compound, space group, system, experimental value, functional, computed band gap [eV]
8H-ZnS, P63mc, +3% uniaxial strain along [0001], "unstrained ZnS (8H, P63mc): band gap 3.83 eV", LDA, 2.2